PdPtGe2 in Pmn21; LAK (remark: doubtful: it includes the strain energy of another functional's geometry); excess enthalpy over a mechanical mixture of Pnma PtGe and Pnma PdGe: -17.62 meV per atom